(010)-oriented GaIn2P2As surface [Imm2], 18.4-Å-thick slab; DFT (r2SCAN); surface energy γ: 0.7 J/m2
ZrOS [P213], (001) surface, 11.4 Å film; DFT-PBEsol; surface energy γ: 1.5 J/m2
(110)-oriented rocksalt magnesium oxide surface, 10.5-Å-thick slab; r²SCAN+D4; surface energy γ: 2.6 J/m2 [measured: MgO (Fm-3m): mean surface energy 1.2 J/m² (approximate experimental value)]
GaInSSe [R3m]; rev-vdW-DF2; calculated smallest valence-to-conduction band gap at the same k-point: 0.470 eV
zincblende zinc selenide; r²SCANh; calculated band gap E_g: 2.6 eV [measured: band gap 2.8 eV (0 K)]
Ti2Hf3N5 [C2/m], P_N defect (site 1 of 3), 1 out of 15; DFT-PBEsol; average DOS within approximately ±0.4 eV of the Fermi level: 0.386 states/eV per atom
WSTe [R3m], sheet, 2 layers; PBE+D3(BJ) (remark: doubtful); electron affinity χ: 5.5 eV
RuVN [I-4m2], O_N defect (next to 2 Ru and 4 V), 1 out of 10; DFT (r2SCAN); average DOS within approximately ±0.4 eV of the Fermi level: 0.732 states/eV per atom
(11-20)-oriented ZnHgTe2 surface [P3m1], 9.0-Å-thick slab; DFT-PBE; ionisation energy: 5.2 eV
CoNi3Si8 [P4/mmm], Al substituting for Ni (site 1 of 2), 1 in 12; DFT-PBE; lattice parameter a: 3.808 Å; c: 11.18 Å; average nearest-neighbor distance at the 8-coordinate dopant site: 2.521 Å; volumetric strain based on volume per atom: 2.323 %
C54 Al2Ru; WC; calculated HOMO-LUMO energy gap ΔE_HL: 0.069 eV
(11-20)-oriented Zn2MgTe3 surface [P3m1], 6.5-Å-thick slab; DFT-PBEsol; ionisation energy: 5.4 eV
TaAgS3 [Cmcm], neutral V_Ag defect, 30-atom supercell; DFT-PBEsol; average DOS within approximately ±0.4 eV of the Fermi level: 0.239 states/eV per atom
ZrO2 [P42/nmc], (100) surface, 3.6 Å film; DFT-PBE; mean nearest-neighbour (NN) spacing: 1.995 Å; z_max − z_min of the slab's atomic positions: 1.892 Å; minimum nearest-neighbour distance: 1.995 Å
(11-20)-oriented Ga2CS surface [R3m], 10.5-Å-thick slab; revPBE+D3(BJ); electron affinity χ: 3.9 eV
Zn3Cd3S2Te4 [P3m1], neutral S_i defect, 36-atom host supercell, chemical potentials taken from the elemental phases; DFT-PBEsol; defect formation energy: 1.0 eV
(10-10)-oriented wurtzite aluminum arsenide surface [P63mc], 13.9-Å-thick slab; DFT-PBEsol; electron affinity χ: 4.0 eV [measured: AlAs (F-43m): electron affinity 3.5 eV (300 K)]
SrCa3Hf2Sn2O12 [P-4]; DFT-PBEsol; ρ_calc: 6.437 g/cm³; mean nearest-neighbour (NN) spacing: 2.133 Å; lattice parameter a: 5.612 Å; c: 8.142 Å; mean separation ⟨d⟩ between strontium and its 8 closest neighbors: 2.684 Å; mean separation ⟨d⟩ between calcium and its 8 closest neighbors: 2.638 Å
Sn3Si [P-4m2]; MACE-MPA-0 (machine-learned potential); Hill shear modulus: 14.00 GPa; Young's modulus E in the Hill approximation: 38.32 GPa; mixing energy relative to Si and Sn in the Fd-3m structure: 115.2 meV/atom; Poisson's ratio ν_H in the Hill approximation: 0.368; isotropic aggregate V_P: 3.617 km s⁻¹; speed of sound (shear waves, polycrystal): 1.652 km s⁻¹
Sb7AsS12 [Pm]; PBE+D3(BJ); electron effective mass m*: 0.44 m0
breithauptite (NiSb) [P63/mmc]; DFT-PBE; lattice parameter a: 3.970 Å; c: 5.167 Å; ρ_calc: 8.498 g/cm³; mean nearest-neighbour (NN) spacing: 2.607 Å; minimum nearest-neighbour distance: 2.583 Å [measured: a = 3.942, c = 5.155 Å (NiAs type), density 8.23 g/cm³ (hexagonal)]
AuPt [R-3m], neutral N_i defect, 32-atom supercell; DFT (r2SCAN); maximum displacement of a host atom from its unrelaxed position: 0.249 Å
vacancy-ordered double perovskite Cs2WCl6 [Fm-3m], (110) surface, 7.2 Å film; vdW-DF-C09; workfunction: 4.0 eV
CuZrSi2 [P4/nmm], Ga_Si defect (4-fold site), 1 out of 16; SevenNet-0 (machine-learned potential); ΔE_sub: 0.5 eV
Ni4GeSi3 [Pm]; DFT (LDA); average DOS within approximately ±0.4 eV of the Fermi level: 0.270 states/eV per atom
(100)-oriented ZrHfSi2 surface [P21/m], 10.6-Å-thick slab; DFT-PBE; mean nearest-neighbour (NN) spacing: 2.618 Å; z_max − z_min of the slab's atomic positions: 9.081 Å; minimum nearest-neighbour distance: 2.466 Å
(11-20)-oriented Al2CS surface [R3m], 3.5-Å-thick slab; DFT (LDA); ionisation energy: 4.9 eV
VTiSi4 [Amm2]; PET-OMAD-S (machine-learned potential); lowest Γ-point phonon frequency excluding acoustic modes (imaginary reported as negative): 178.6 cm^-1
(010)-oriented AlGaN2 surface [Pmc21], 10.9-Å-thick slab; PBE0@PBE; calculated band gap E_g: 4.3 eV
PdPtSi2 [Pmc21], neutral Pd_Si defect (next to 4 Pd, 2 Pt and 2 Si), 32-atom supercell; DFT-PBE; average DOS within approximately ±0.4 eV of the Fermi level: 0.244 states/eV per atom
(11-20)-oriented AlGaP2 surface [P3m1], 7.8-Å-thick slab; LAK; electron affinity χ: 3.6 eV
Ca2PbO4 (calcium plumbate) [Pbam], (010) face, 9.7-Å-thick slab; DFT-PBE; electron affinity χ: 3.1 eV